Crystal	Space group	System	Method	Remark	Result
AgN2P	I-42d	-	BLYP	without LO-TO splitting	highest Γ-point phonon frequency 981 cm⁻¹
intermetallic ScZrRu2	Fm-3m	-	DFT (r2SCAN)	-	cell length a 6.453 angstrom; density 8.362 g cm⁻³; mean nearest-neighbor separation 2.794 angstrom
ScNbO4	Cmc21	-	DFT (r2SCAN)	-	static relative permittivity 24.8
Ba2TaMnO6 (barium tantalum manganese oxide)	Fm-3m	-	PBEsol+U	not the ground state	magnetization M 0.40 μ_B/atom
Al3As4Ga3P2	P3m1	-	DFT (PBEsol)	-	wavenumber of the lowest-lying optical phonon at the Brillouin zone centre (negative if imaginary) 39.30 cm⁻¹
HMgPRa	P3m1	+1% (0001) biaxial strain, out-of-plane dimension fixed	hybrid DFT (HSE06)	-	calculated smallest direct gap 3.015 eV; strain energy 1.722 meV per atom; average in-plane stress (σxx + σyy)/2 (tensile > 0) 1.277 GPa
Cu2CdPbTe4 (copper cadmium lead telluride)	I-42m	-	WC	-	near-Fermi-level density of states (DOS, window half-width ≈ 0.2 eV) 0.263 states/eV per atom
Cs2P2SO5	Imm2	-	B1WC	doubtful: it includes the strain energy of another functional's geometry	enthalpy of mixing ΔH_mix from the Immm end members CsPS3 and CsPO3 38.66 meV per atom